- Sc₂Pd₃Al (P-3m1), (10-10) slab, 3.9 Å thick film: r2SCAN+D3(BJ) vacuum work function 3.67 eV